PBE0-D3(BJ) run on gaseous SeBr finished: R(Se-Br), central atom-ligand = 2.261 Å, IAO charge on the central Se = 0.04 e, central-atom Se charge from Bader charge analysis = 0.16 e